HgAsNI2 (Amm2, No. 38), at 6 GPa | HSE06@PBE | calculated bandgap: 1.4 eV